1. Ti4Co6Rh2In3Ge (space group R-3m): r2SCAN (remark: the magnetic order is undecided) maximum atomic magnetic moment μ_max 1.49 μ_B, μ_0M 0.00 T, Fermi-level spin polarization magnitude 0.00 %, energetic preference for ferromagnetism over the lowest-lying alternative ordering -19 meV per magnetic atom
2. CuGaVO5 (space group Pnma): r²SCAN+U theoretical density 4.62 g/cm3, energy relative to the most stable decomposition products 29 meV/atom
3. anatase-type SnO2: r2SCAN calculated min. direct gap 2.75 eV; vs observed: SnO2 (rutile, P42/mnm): band gap = 3.7 eV
4. Sn2MoO4 (space group No. 14): r²SCAN+rVV10 theoretical density 6.08 g/cm3, energy relative to the most stable decomposition products 38 meV/atom, cohesive energy of the solid 5.20 eV/atom, DOS(E_F) 0.06 per eV per atom